Calculated properties

| crystal | symmetry | case | method | remark | result |
|---|---|---|---|---|---|
| copper germanide | P4/mmm, no. 123 | lattice parameters set to Pd3Ge values | HSE | - | calculated E_gap 0.00 eV |
| barium hexafluorostannate | R-3m, no. 166 | ε_[11-20] = +1%, uniaxial | DD-RSH-CAM+SOC | - | calculated lowest direct band-gap energy E_dir 11.88 eV |
| ScInAl2N4 | P2/m, no. 10 | - | GGA-PBEsol | doubtful | harmonic mean of the directional hole effective masses 0.557 mₑ |
| Eu2FeH6 | Fm-3m, no. 225 | - | LC-ωPBE | - | maximum atom-resolved spin moment 6.857 μ_B |
| beryllium telluride | P42/mnm, no. 136 | ε_[110] = +1%, uniaxial | GGA-PBEsol | - | average volume per atom 23.2 Å³ per atom |
| CsRbAuF6 | Cm | +3% biaxial strain in the (010) plane, other dimensions held | r²SCAN | - | mean distance to the closest neighbouring atom 2.232 Å |
| ScAl2N3 | P-6m2, no. 187 | ε_[1-100] = -0.75%, uniaxial | GGA-PBEsol | - | lowest zone-center optical phonon frequency (negative if imaginary) 155.8 cm⁻¹ |
| Sn3S2Se4 | Cm, no. 8 | - | PET-OMat-S+D3(BJ) (machine-learned potential) | - | compression modulus 34 GPa |